First-principles data

formula; symmetry; system; functional; result; experimental value
rhombohedral AlGaS3; No. 166; -; an optimally tuned hybrid (PBE-based, with a spin-orbit correction); min. direct gap minus Eg (optimally tuned hybrid DFT) 0.25 eV; -
orthorhombic BeF4Na2; No. 70; -; r²SCAN; "theoretical density 2.64 g cm⁻³; E_coh per atom 4.60 eV per atom"; BeF4Na2 (orthorhombic, Pnma): density 2.47 g/cm³ (298 K)
orthorhombic AgY2; No. 62; -; r²SCAN; net magnetization 0.00 Bohr magnetons per atom; -
triclinic GePbS2 (001); No. 2; -; r2SCAN+rVV10; surface energy per unit area 0.27 J/m2; -
AlSb with Zn impurities at 10^17.55 cm⁻³, grown at 400 °C under conditions corresponding to 0 on a scale from anion-poor (0) to anion-rich (1); -; -; VASP (PBEsol with hybrid band edges); "common logarithm of the number of holes per cubic centimeter 17.48; thermal ionisation energy of the acceptor 0.0335 eV; base-10 logarithm of the compensating charge per cubic centimeter 12.57; supersaturation Δμ -0.168 eV"; -
NiAs-type NbS; P63/mmc; (11-20) surface; GGA-PBE; surface energy per unit area 1.02 J/m2; -
trigonal BrClMn; No. 156; -; r2SCAN+rVV10; E_exf (no vdW term) 2.0 meV Å⁻²; -
tetragonal LaNi2Sb2; No. 129; -; r²SCAN; formation energy per atom -0.73 eV per atom; -
InP grown in a hydrogen ambient (10^−1 bar, 1000 °C, anion share 0.33) with Zn at a doping level of 10^20.25 cm⁻³ and given a post-growth anneal at 475 °C; -; -; VASP (PBEsol with hybrid band edges); "common logarithm of the number of holes per cubic centimeter 18.79; thermal ionisation energy of the acceptor 0.0341 eV; base-10 logarithm of the compensating charge per cubic centimeter 19.84; supersaturation Δμ 0.0823 eV"; -
diamond NV⁻ colour centre with germanium in the cap position and strain components of +1.2%, +1.2% and 0%; -; -; our DFT code (PBE, 216 sites); "longitudinal zero-field splitting 1867 MHz; ¹³C isotropic hyperfine constant a at the C1 site 119 MHz"; -
Hf5GaGe3; P63/mcm; compare: mixture; RPBE; "RPBE equilibrium volume 19.03 Å^3/atom; RPBE formation energy -0.579 eV per atom"; -
monoclinic Cl8Hg2Pb; No. 12; -; HSE06+D3; atomic volume 27.6 Å^3/atom; -